Simulation summary

## cubic magnesium rhodium arsenide Mg$_4$Rh$_7$As$_6$ (Im$\bar{3}$m)
vdW-DF3-opt2 results
density of states within about 0.4 eV of the Fermi level: 0.368 states/eV per atom

## Hf3PdNiAuAl3 (P3), neutral Hf-on-Al antisite, 27-atom cell
DFT (r2SCAN) results
density of states within about 0.4 eV of the Fermi level: 0.505 states/eV per atom

## rhombohedral zinc hafnium oxide ZnHfO$_3$ (R$\bar{3}$)
rMS-RPBEl results
energy of formation: -2.43 eV/atom

## rhombohedral intermetallic CoAgCu$_2$ (R3m), (11$\bar{2}$0) facet, 3.9 Å slab
PBEsol+DMFT results
largest lasting moment of a d shell in the paramagnet: 1.688 μB
largest instantaneous moment of a d shell: 1.875 μB
mass enhancement of the quasiparticles: 6.056

## monoclinic intermetallic Co$_3$CuAl (P2/m)
DFT (PBEsol) results
volume: 11.2 Å³/atom

## monoclinic ordered In$_{0.375}$Ga$_{0.625}$P$_{0.25}$As$_{0.75}$ (Cm), Bi replacing As ($\mathrm{Bi_{As}}$) (site 2 of 6), on 1 of 18 sublattice sites
hybrid DFT (HSE06) results
remark: doubtful: the cell isn't fully relaxed
substitution energy: 1.08 eV

## tetragonal V$_5$B$_2$C (I4/mcm), neutral B self-interstitial ($\mathrm{B_{i}}$), 32-atom cell, chemical potentials of the pure elements
PET-OMAD-S (machine-learned potential) results
defect formation energy: 0.66 eV

## strontium calcium magnesium phosphide SrCaMgP$_2$, (110)-oriented film, roughly 8 angstroms thick, using the ordered phase's crystallographic axes
hybrid DFT (HSE06) results
electron affinity: 1.91 eV

## monoclinic strontium platinum tin arsenide SrPt$_2$SnAs (P2$_1$/m), (010) facet, 6.7 Å slab
PET-OMAD-S (machine-learned potential) results
surface energy: 0.74 J/m2

## monoclinic ordered Cd$_{0.5}$Hg$_{0.5}$S$_{0.5}$Se$_{0.5}$ (Cm), neutral Se monovacancy ($\mathrm{V_{Se}}$) (next to 3 Cd and 1 Hg), 32-atom cell, chemical potentials of the pure elements
DFT (LDA) results
remark: doubtful: it includes the strain energy of another functional's geometry
defect formation energy: 2.48 eV

## orthorhombic intermetallic Ta$_3$Nb$_2$Au (Cmmm)
SevenNet-l3i5 (machine-learned potential) results
volume: 18.3 Å³/atom

## Pd2Ga2Al (P-3m1), (11-20) surface, 8.4 Å film
rev-vdW-DF2 results
remark: doubtful: it includes the strain energy of another functional's geometry
surface energy: 1.26 J/m2

## monoclinic In$_4$Al$_2$NP$_5$ (Pm), Sn replacing P ($\mathrm{Sn_{P}}$) (site 4 of 5), on 1 of 10 sublattice sites
vdW-DF-cx results
remark: doubtful: it includes the strain energy of another functional's geometry
substitution energy: 1.85 eV

## cubic ordered Cr$_3$Sn$_{0.5}$Si$_{0.5}$ (Pm$\bar{3}$)
PBEsol+DMFT results
largest lasting moment of a d shell in the paramagnet: 0.184 μB
largest instantaneous moment of a d shell: 1.975 μB
mass enhancement of the quasiparticles: 1.300

## monoclinic ordered Ba$_{0.5}$Sr$_{0.5}$LaNSe (Pc)
DFT (PBEsol) results
energy of formation: -1.60 eV/atom

## 4Hb-TaSe$_2$
hybrid DFT (HSE06) results
density of states within about 0.4 eV of the Fermi level: 0.455 states/eV per atom